With PBEsol, with independent particles, we obtain for hexagonal niobium disilicide (gap: HSE06, wavelength: 365, period: 100, width: 30, height: 150) a film RI at 365 nm of 4.12 and an Im(ñ) of the film at 365 nm of 2.78.
With r2SCAN with the gap of G0W0@r2SCAN, with independent particles, we obtain for Sc$_4$NbV$_3$Ir$_8$Sb$_8$ in P$\bar{4}$, no. 81 (gap: G0W0, wavelength: 365, period: 100, width: 30, height: 150) a film RI at 365 nm of 3.59 and an Im(ñ) of the film at 365 nm of 2.39.
With r2SCAN, with independent particles, we obtain for Ag$_3$Ge$_5$P$_6$ in I$\bar{4}$3m, no. 217 (gap: own, wavelength: 365, period: 100, width: 30, height: 150) a film RI at 365 nm of 3.93 and an Im(ñ) of the film at 365 nm of 2.59.
Calculations on TaWB in Ima2 (gap: HSE06, wavelength: 365, period: 100, width: 30, height: 150) with PBEsol, with independent particles yield a film RI at 365 nm of 3.36 and an Im(ñ) of the film at 365 nm of 2.90.
Calculations on TaGeSb in P4/nmm, no. 129 (gap: HSE06, wavelength: 365, period: 100, width: 30, height: 150) with PBEsol, with independent particles yield a film RI at 365 nm of 3.91 and an Im(ñ) of the film at 365 nm of 2.93.
Calculations on delafossite CuRhO2 in R-3m (gap: HSE06, wavelength: 365, period: 100, width: 30, height: 150) with r2SCAN with the gap of HSE06, with independent particles yield a film RI at 365 nm of 3.82 and an Im(ñ) of the film at 365 nm of 0.79.
Calculations on TiTaRe2 in Fm-3m (gap: HSE06, wavelength: 365, period: 100, width: 30, height: 150) with PBEsol, with independent particles yield a film RI at 365 nm of 4.20 and an Im(ñ) of the film at 365 nm of 3.25.
With r2SCAN with the gap of G0W0@r2SCAN, with independent particles, we obtain for TlPb$_2$LaSnSe$_5$ in R3m, no. 160 (gap: G0W0, wavelength: 365, period: 100, width: 30, height: 150) a film RI at 365 nm of 4.26 and an Im(ñ) of the film at 365 nm of 2.42.
With PBEsol with the gap of HSE06, with independent particles, we obtain for Zr$_2$OsPtSb$_2$ in P$\bar{4}$m2, no. 115 (gap: HSE06, wavelength: 365, period: 100, width: 30, height: 150) a film RI at 365 nm of 4.76 and an Im(ñ) of the film at 365 nm of 2.81.
With r2SCAN with the gap of HSE06, with independent particles, we obtain for LiCdSb in F-43m (gap: HSE06, wavelength: 365, period: 100, width: 30, height: 150) a film RI at 365 nm of 3.90 and an Im(ñ) of the film at 365 nm of 1.86.
With r2SCAN, with independent particles, we obtain for Ga$_2$BiSb$_2$ in P3m1, no. 156 (gap: HSE06, wavelength: 365, period: 100, width: 30, height: 150) a film RI at 365 nm of 3.34 and an Im(ñ) of the film at 365 nm of 2.81.
With r2SCAN, with independent particles, we obtain for ReMn$_2$CuSi$_5$ in Imm2, no. 44 (gap: own, wavelength: 365, period: 100, width: 30, height: 150) a film RI at 365 nm of 4.52 and an Im(ñ) of the film at 365 nm of 2.27.
With PBEsol, with independent particles, we obtain for TiIr$_2$Be in Fm$\bar{3}$m, no. 225 (gap: HSE06, wavelength: 365, period: 100, width: 30, height: 150) a film RI at 365 nm of 4.58 and an Im(ñ) of the film at 365 nm of 3.11.
With r2SCAN, with independent particles, we obtain for GaAlBi2 in I-42d (gap: HSE06, wavelength: 365, period: 100, width: 30, height: 150) a film RI at 365 nm of 4.14 and an Im(ñ) of the film at 365 nm of 2.51.
Calculations on W$_{12}$Si$_{23}$Bi$_4$As in P4/nmm, no. 129 (gap: HSE06, wavelength: 365, period: 100, width: 30, height: 100) with r2SCAN, with independent particles yield a film RI at 365 nm of 3.87 and an Im(ñ) of the film at 365 nm of 2.38.
Calculations on Ca4Tm2Pb2CO in P4/mmm (gap: HSE06, wavelength: 365, period: 100, width: 30, height: 150) with r2SCAN, with independent particles yield a film RI at 365 nm of 3.02 and an Im(ñ) of the film at 365 nm of 2.26.